First-principles data

[r2SCAN meta-GGA] a-InGaZnO4 model prepared by cooling at 3 K/ps, O atom (neighbours Ga at 1.96 Å (which has 5 O), In at 2.16 Å (5 O), In at 2.19 Å (6 O), In at 2.21 Å (4 O); 2.52 Å from the defect) at an O vacancy holding one H (charge +1; as H on metal; the missing O was bonded to 3 Ga; nearest metals Ga at 1.6 Å, Ga at 2.1 Å, Ga at 2.7 Å, Ga at 2.8 Å and In at 3.3 Å) (remark: not checked against measurements; a learned potential made the glass; includes a lasting rearrangement of the glass; without the cell's charged background, about 0.2 eV higher per unit of positive charge; with the core hole its sign may differ): initial-state O 1s binding-energy shift (relative to its element's mean in the defect-free film) = 0.23 eV, initial-state O 1s binding-energy shift (relative to the same atom without the defect) = -0.64 eV